[TASK] NaScTe2 (sodium scandium telluride) [R-3m]: directionally averaged hole effective mass (harmonic mean) = 0.325 m0
[r2SCAN meta-GGA] Hf-Cd compound HfCd [P4/nmm], same cell size and shape as HfAg: DOS near EF (about ±0.2 eV) = 0.586 states/eV per atom, average Fermi velocity = 4.434 10⁵ m/s, elastic constant C11 = 138.6 GPa, elastic constant C12 = 149.9 GPa, elastic constant C13 = 171.9 GPa, elastic constant C33 = 105.5 GPa
[PBEsol+D3(BJ)] Ba3CaAg4Se2Te2F4 [I4mm], ε_biax = +2.4% in the (001) plane, all other strains zero: computed band gap Eg = 0.98 eV
[HSE06@PBE] rosiaite (PbSb2O6): computed minimum direct band gap = 3.479 eV
[SOGGA] Cs2RbLaF6 (cesium rubidium lanthanum fluoride) [Fm-3m]: softest optical mode frequency at q = 0 (negative if unstable) = -89.49 cm-1, orientationally averaged electronic relative permittivity εr,∞ = 2.207, orientationally averaged refractive index in the long-wavelength limit = 1.486, ne − no = 0.000
[DFT (PBEsol)] Nb3Si2 (niobium silicide) [P4/mbm]: mean atomic volume = 15.6 Å³/atom
[r2SCAN+D3(BJ)] InBi4Se7 (indium bismuth selenide) [P-3m1], (0001) plane strained biaxially by -2%: (0001) out-of-plane strain = 2.292 %
[LDA+U] MnSb4Se7 [C2/m], magnetic ordering: UUD (remark: doubtful): energy relative to the solution from a ferromagnetic initial guess = -0.466 meV per Mn atom